DFT results

m-ZrO₂, pair made of a Ta-for-Zr substitution and a Si-for-Zr substitution, charge 0, spin 1/2, about C1 symmetry, nucleus: Zr with 7 O at 2.04 to 2.28 Å, 3.47 Å from the atom with the most spin; r2SCAN on HSE06 geometries (remark: hardly checked against measurements for such a metal; this charge is never the stable one; the isotropic part lacks core polarization; in a test radical the isotropic part was over 25% off the all-electron value); axial ⁹¹Zr hyperfine coupling b (A∥ = a + 2b): -1.18 MHz